First-principles data

Q: What does HSE06 give for a Ga-site vacancy in gallium(III) arsenide (GaAs) (lowest formation energy configuration for each q)?
A: The relaxation volume (charge -2, Fermi level at the valence band top) is -13.1 Å³, the relaxation volume (charge -2, Fermi level at the conduction band bottom) is -50.6 Å³, the slope of the formation energy with tensile biaxial strain in the (001) plane (charge -2, Fermi level at the valence band top) is 68 meV/%, the slope of the formation energy with tensile strain under uniaxial stress along [110] (charge -2, Fermi level at the valence band top, minimum over orientations) is 14 meV/% and the slope of the formation energy with tensile strain under uniaxial stress along [110] (charge -2, Fermi level at the valence band top, maximum over orientations) is 52 meV/%.

Q: What does r²SCAN on HSE06 geometries give for a substitutional Ag impurity in silicon (Si) (charge 0, spin 1/2, about Cs symmetry, nucleus: Si with 3 Si at 2.32 to 2.34 Å and 1 Ag at 2.45 Å, 4.0 Å from the atom with the most spin) (remark: not the lowest state that a search found; not HSE06's ground state; may be spin-contaminated; sensitive to the k-mesh)?
A: The net spin on the atom (in its Voronoi cell) is 0.209 electrons.

Q: What does harmonic transition-state theory on optB88-vdW//rev-vdW-DF2 give for the surface step CH<sub>3</sub>NCH* + O* → CH<sub>3</sub>NC* + OH* on the (111) face of molybdenum (remark: the same calculation in rev-vdW-DF2 missed its lab check on barriers)?
A: The log10 of the forward rate constant in s⁻¹ (200 °C, per site at unit coverages) is 5.1, the log10 of the forward rate constant in s⁻¹ (300 °C, per site at unit coverages) is 6.4, the log10 of the forward rate constant in s⁻¹ (400 °C, per site at unit coverages) is 7.3 and the log10 of the backward rate constant in s⁻¹ (300 °C, per site at unit coverages) is 8.2.

Task: estimate the r²SCAN result for an O atom (bonded to 1 In, 1 Ga and 1 Zn; 2.74 Å from the defect) at an O vacancy holding one H (charge -1; as H on metal; the missing O was bonded to 2 In and 1 Ga; nearest metals In at 1.8 Å, Ga at 2.1 Å, In at 2.4 Å, In at 3.5 Å and Ga at 3.5 Å) in a-InGaZnO<sub>4</sub> model prepared by cooling at 270 K/ps (remark: such values missed their lab check; a learned potential made the glass; it may ionize in a larger cell; metals trap two of the electrons, and in HSE06 such forms are almost never as stable as charge +1).
Answer: quadrupole coupling C_Q of ¹⁷O 5.46 MHz and field-gradient asymmetry η 0.40

Q: What does r²SCAN give for a substitutional Si impurity in cubic gold (Au) (space group Fm-3m)?
A: The relaxation volume (216-site supercell) is -1.5 Å³, the distance from the defect atom to the nearest Au atom is 2.69 Å, the displacement of the Si defect atom from the center of its site is 0.34 Å and the Bader charge of the Si defect atom is 0.61 e.

Q: What does r²SCAN+rVV10 give for wurtzite AlN alloyed with Y at 33.3% of the cation sites (film orientation (0001), -3% biaxial strain, Al<sub>32</sub>Y<sub>16</sub>N<sub>48</sub> simulation cell, one quasi-random structure)?
A: The effective coordination number of Al is 3.9, the mean bond length of Al is 1.902 Å, the effective coordination number of Y is 4.0, the mean bond length of Y is 2.208 Å, the effective coordination number of N is 3.4 and the mean bond length of N is 1.945 Å.

Q: What does B2GP-PLYP-D3(BJ)//ωB97X-D3(BJ) give for the gas-phase dissociative ionization e⁻ + MeCp → C6H6 (SMILES CC1=CC=C[C]1) + H⁺ + 2 e⁻ (parent molecule: methylcyclopentadienyl radical) (remark: not checked against measurements)?
A: The thermochemical threshold energy at 0 K is 18.39 eV.

Task: estimate the r²SCAN+rVV10 result for Cl atom adsorbed on an otherwise clean α-Al<sub>2</sub>O<sub>3</sub>(1-102) slab (0.82/nm² coverage) (remark: not checked against measurements).
Answer: adsorption energy (negative if bound) -1.53 eV and adsorption energy (against half a free Cl2 molecule) -0.23 eV

Task: estimate the r²SCAN+rVV10 result for the reaction triazole → C2H2N3* + H* (by N-H scission, opening one of the surface's Si-O bonds; triazole = 1,2,4-triazole) on methylated amorphous SiO2 (a model of SiOCH), with 2.8 Si-CH3 and 1.4 OH per nm² (1.45 nm² cell) (remark: this method missed its lab check on barriers; one patch of a glass that a learned potential made; the slab may have a lower form).
Answer: activation barrier (from the adsorbed state) 2.17 eV and transition-state energy (relative to the separated reactants) 1.18 eV

Q: What does r²SCAN with HSE06 band edges give for a F substitutional on O in α-gallia (remark: a further charge may be stable; this method missed its lab check)?
A: The highest stable charge is 1 e and the lowest stable charge is 0.00 e.

Task: estimate the r²SCAN+rVV10 result for the reaction Si-Si + HF → Si-F + H-Si of one molecule with one Si-Si bond in a-SiOₓ (x = 1.75, Si<sub>40</sub>O<sub>70</sub> model) (at one representative 2.32 Å bond, attacked Si coordinated to 3 O and 1 Si, leaving Si coordinated to 3 O and 1 Si at 104°, 114° and 115° to that bond) (remark: the glass is a bond-switching model).
Answer: zero-point correction to the energy of the molecule beside the bond before it reacts (relative to the free gas and the empty glass) 0.07 eV and zero-point correction to the reaction energy (from the free gas and the empty glass) 0.08 eV

Q: What does PBE0-D3(BJ) give for the gas-phase reaction GaH3(thf) → GaH3 + THF (thf: tetrahydrofuran)?
A: The Ga-O distance to the leaving ligand in the reactant is 2.124 Å, the total Wiberg-Mayer bond order to the leaving ligand is 0.33, the relaxed force constant of the bond that breaks is 70 N/m, the Bader charge on the leaving ligand in the reactant is 0.06 e and the electronic dissociation energy to unrelaxed fragments is 87 kJ/mol.

Task: estimate the ωB97M-V//ωB97X-D3(BJ) result for the gas-phase dissociation ZrCl2(OtBu)⁻ → ZrCl(OtBu)⁻ + Cl (remark: not checked against measurements).
Answer: dissociation energy at 0 K 5.23 eV

Q: What does TASK give for an O vacancy with added N near the interface of amorphous HfO2 on amorphous InGaZn4O7 (1.8 Å into the amorphous InGaZn4O7 from interface 1) (remark: one site in one model; includes a wider rearrangement of the stack; the same calculation in HSE06 missed its lab check)?
A: The transition level above valence band of amorphous InGaZn4O7 (+3/-1) is 1.20 eV.

Task: estimate the r²SCAN result for an O atom (bonded to 4 In; 3.71 Å from the defect) at interstitial H (charge -1; as a hydroxyl; nearest metals In at 2.6 Å, In at 2.7 Å, In at 3.0 Å, In at 3.2 Å and In at 3.2 Å) in amorphous form of In<sub>2</sub>O<sub>3</sub> (remark: such values missed their lab check; a learned potential made the glass; it may ionize in a larger cell; metals trap two of the electrons, and in HSE06 such forms are almost never as stable as charge +1; includes a lasting rearrangement of the glass).
Answer: quadrupole coupling C_Q of ¹⁷O 3.60 MHz and field-gradient asymmetry η 0.19

Task: estimate the r²SCAN+rVV10 result for the reaction SiCl2(g) → SiCl2* (addition to dangling bonds; the Si atom bridges the two sites) at two bonded surface atoms (bare Ge and bare Ge) on otherwise H-covered Si(110) (1.25 nm² cell).
Answer: zero-point correction to the reaction energy (from the separated reactants to the product) 0.08 eV

Task: estimate the PBEsol ΔSCF on r²SCAN+rVV10 geometries result for a Si atom (in ClHSi; bonded to H and Cl, and to O and Ru of the surface) of reacted SiH2Cl2 (split into ClHSi (on O and Ru), H (on Ru) and Cl (on Ru)) on Ru(0001)-(2×2) with 0.25 ML of O in hcp sites (adsorption density 0.99 nm⁻²) (remark: not checked against measurements; other products may be lower).
Answer: core-level Si 2p3/2 binding-energy shift (relative to Si bonded to 2 H and 2 Cl in gaseous SiH2Cl2, after adding the adsorbate-free surface's work function) -2.98 eV

Task: estimate the B2GP-PLYP-D3(BJ)//ωB97X-D3(BJ) result for the gas-phase dissociation AlCl(OEt) → AlCl + OEt (remark: not checked against measurements; a structure keeps a stray imaginary mode).
Answer: bond dissociation energy at 0 K 2.87 eV

Task: estimate the r²SCAN result for Zn on Si's site in 3C-SiC (space group F-43m) (neutral, 2 unpaired electrons) (remark: rough, as its spin state depends on the k-points).
Answer: displacement of Zn from the lattice site 0.06 Å

Q: What does r²SCAN-D4//PBE0-D3(BJ) give for the gas-phase reaction Ir(C5Me5)(CO)2 + H2 → IrH(CO)2 + C5Me5H (remark: not checked against measurements)?
A: The reaction enthalpy at 298 K is 211.5 kJ/mol.

Task: estimate the RPBE//rev-vdW-DF2 result for surface decomposition of SiCl<sub>3</sub>CH<sub>3</sub>* to SiCl<sub>2</sub>CH<sub>3</sub>* + Cl* on the Si termination of NbSi<sub>2</sub>(10-12).
Answer: energy of the transition state relative to the gas-phase reactant 1.06 eV

Q: What does binary-encounter-Bethe (BEB) theory on Hartree-Fock orbitals with an ωB97M-V threshold give for gaseous SnO2 (name: tin dioxide) (remark: not checked against measurements)?
A: The electron energy at the peak of the ionization cross section is 81 eV.

Q: What does HSE06 give for near-interface V_O, monoclinic HfO<sub>2</sub>(001) on amorphous SiO<sub>2</sub> (site in the amorphous SiO<sub>2</sub> film, 4.8 Å off interface 1, CN = 2 (Si)) (remark: one site in one model; this method missed its lab check; includes rebonding)?
A: The mass-weighted displacement ΔQ between the charge states (+2/0) is 13.5 amu^½ Å.

Q: What does r²SCAN-D4/SMD//B3LYP-D4 give for the aqueous cleavage of the Si-O bond of SiH(OSiH3)2-OSiH3 (a cluster model of hydrogen silsesquioxane) by water (helped by H3PO4) (1 M etchant, 3 more waters treated explicitly, associative channel) (remark: this method missed its lab check)?
A: The Gibbs energy barrier at 25 °C (largest rise from the reactants or any minimum reached first) is 69.3 kJ/mol and the log10 of the Eyring rate per bond in s⁻¹ (25 °C, 1 mol/L of etchant) is 0.7.